Simulation summary

orthorhombic Ba6Ni7F26 (space group #71) by r2SCAN+U => theoretical lowest direct bandgap 4.62 eV
K2Na2Sm4Nb2O13 (space group C2/c) by DFT (r2SCAN) => single-crystal elastic constant C44 44.6 GPa, single-crystal elastic constant C55 48.1 GPa, single-crystal elastic constant C66 37.4 GPa, single-crystal elastic constant C15 -11.1 GPa, single-crystal elastic constant C25 3.6 GPa, single-crystal elastic constant C35 -23.9 GPa
tetragonal V2CrNiIr2Al2 (space group #115) by DFT (r2SCAN) => magnetic moment 0.1 μB/atom
tetragonal Fe8Al (space group #139) by DFT (r2SCAN) => Al magnetic moment -0.15 μB
Co4NiGa5 (space group P4/mmm) by DFT (r2SCAN) => bulk modulus B 181 GPa
SrRhPF (space group P4/nmm) by DFT (r2SCAN) => free-carrier plasma energy without interband screening 3.46 eV, minimum Drude plasma frequency over polarization directions 0.11 eV, lowest plasmon energy ħω_pl 13.93 eV, solar energy absorption of an opaque layer 63 %, daylight transmission at 10 nm thickness 48 %, bandwidth of hyperbolic dispersion 0.51 eV
Sr2Au2Zn3 (space group C2/m) by DFT (r2SCAN) => real part of the dielectric constant at a wavelength of 633 nm -9.4, imaginary part of the relative permittivity at 633 nm 15
tetragonal ScPd2Sb (space group #139) by DFT (r2SCAN) => Sc 3d PDOS at EF (states/eV/Sc atom) 0.33, Pd 4d PDOS at EF (states/eV/Pd atom) 0.094, Sb 5s PDOS at EF (states/eV/Sb atom) 0.040, Sb 5p PDOS at EF (states/eV/Sb atom) 0.060
monoclinic TlHg3F7 (space group #12) by r2SCAN with spin–orbit coupling => r2SCAN band gap with spin-orbit coupling 2.27 eV
tetragonal Pd14SnSb (space group #123) by DFT (r2SCAN) => Pd 4d PDOS per atom integrated over occupied states 9.3, centroid of the occupied Pd 4d PDOS (EF = 0) -2.56 eV, Sn 5s PDOS per atom integrated over occupied states 1.3, centroid of the occupied Sn 5s PDOS (EF = 0) -8.30 eV, Sn 5p PDOS per atom integrated over occupied states 2.4, centroid of the occupied Sn 5p PDOS (EF = 0) -4.31 eV
monoclinic Ba3Pd3Ga (space group #12) by DFT (r2SCAN) => Ba 5p PDOS per atom integrated over occupied states 6.0, centroid of the occupied Ba 5p PDOS (EF = 0) -14.04 eV, Pd 4d PDOS per atom integrated over occupied states 9.6, centroid of the occupied Pd 4d PDOS (EF = 0) -2.78 eV, Ga 4s PDOS per atom integrated over occupied states 1.5, centroid of the occupied Ga 4s PDOS (EF = 0) -6.24 eV
NdGdZn2As2O2 (space group P4mm) by r2SCAN shifted to the HSE06 gap => n(E ⊥ c) at 589 nm 3.40, index of refraction for c-polarized light (589 nm) 3.11